Calculated properties

the SiHBr2 + F⁻ channel of DEA to gaseous SiHFBr2 was studied in r2SCAN-D4//ωB97X-D3(BJ) (remark: not checked against measurements), where its thermochemical threshold energy at 0 K equals 3.04 eV. Within HSE06 on r2SCAN geometries, an O atom (bonded to 2 In and 1 Ga; 3.93 Å from the defect) at an O vacancy holding two H (charge 0; as two H on metals; the missing O was bonded to 1 Ga and 2 Zn; nearest metals Zn at 1.5 Å, Zn at 2.7 Å, Zn at 2.8 Å, Zn at 3.5 Å and Ga at 3.5 Å) in non-crystalline InGaZnO4 (remark: such values missed their lab check; a learned potential made the glass; the structure isn't a minimum in HSE06; includes a lasting rearrangement of the glass) is found to have a quadrupole coupling C_Q of ¹⁷O of 5.52 MHz.